Calculated properties

Task: estimate the PBEsol ΔSCF on r²SCAN geometries result for a vacancy of In next to a vacancy of P in zinc-blende InP (space group F-43m) (charge -2, atom: P with 3 In at 2.52 to 2.53 Å, 2.2 Å from the defect) (remark: such values missed their lab check, which had only other elements; one k-point can split like atoms by about 0.3 eV).
Answer: core-level P 2p binding-energy shift (relative to the perfect crystal) -0.99 eV